Simulation summary

compound; space group; theory; remark; enthalpy of formation [eV per atom]
CaInO2I; C2/m; r2SCAN; -; -2.17
TiRhGa; P63/mmc; HSE06; -; -0.88
ScGeIO6; P312; RPA@r²SCAN; -; -1.36
La2InCu; Fm-3m; MACE-MPA-0 (machine-learned potential); -; -0.28
CrWCl4F2; P-1; r2SCAN; doubtful: it includes the strain energy of another functional's geometry; -1.57
La3InS6; R3; SevenNet-0 (machine-learned potential); -; -1.72
AgLiTe; Pnma; r2SCAN; -; -0.57
In4GaP3As2; Imm2; PBEsol; -; -0.22
LuIn2Al; P4/mmm; SCAN; doubtful: it includes the strain energy of another functional's geometry; -0.43
CsAgI2; P4/nmm; r2SCAN; -; -1.17
In3Ga3Sb4As2; P3m1; SCAN; doubtful: it includes the strain energy of another functional's geometry; -0.16
LaYTa2O8; P2; r²SCAN+D3(BJ); doubtful: it includes the strain energy of another functional's geometry; -3.56